| Compound | Theory | Remark | Jump rate per path along the easiest diffusion direction at 25 °C [s⁻¹] | Jump rate per path along the easiest diffusion direction at 100 °C [s⁻¹] | Jump rate per path along the easiest diffusion direction at 250 °C [s⁻¹] | Jump rate per path along the easiest diffusion direction at 400 °C [s⁻¹] |
|---|---|---|---|---|---|---|
| single Rh adatom on the Ta(110) surface | transition-state theory on r2SCAN+rVV10 | this method missed its lab check on barriers | 40 | 5400 | 1.4e+06 | 3.1e+07 |
| a single Mo adatom on one layer of pseudomorphic Pd on W(110) | transition-state theory on RPBE with r2SCAN+rVV10's prefactor | not checked against measurements; functionals disagree on its spin; the added element's arrangement is assumed | 1.2e+08 | 8.6e+08 | 7.8e+09 | 2.6e+10 |